Simulation summary

Formula & Symmetry & Case & Theory & Result \\
\hline
NaBaAs & P4/nmm & - & hybrid DFT (HSE06) & calculated direct gap E$_{g}$,dir 1.205 eV \\
AgBaSeF & #129 & +3% [100] uniaxial strain & PET-OMAD-S+D3(BJ) (machine-learned potential) & volume 20.8 Å^3/atom \\